DFT results

[r2SCAN] Ge3Si (P-6m2, hexagonal), substitutional Al on the Si site (AlSi), 1 in 8: computed widest gap near the Fermi level = 0.336 eV, computed gap between filled and empty levels = 0.000 eV
[LDA] zinc-blende CdTe: computed smallest direct gap = 0.329 eV; vs measured: band gap 1.49 eV (300 K)